Computed values

[HSE06] InSiTe3, two-dimensional (2D) nanosheet: lattice constant a = 7.078 Å, mean distance to the nearest neighbour = 2.565 Å, height between the outermost atoms = 3.764 Å, shortest distance from Te to its first shell of neighbours = 2.505 Å, longest distance from Te to its first shell of neighbours = 2.505 Å
[r2SCAN] MoNbCN (C2/m): formation energy = -0.56 eV per atom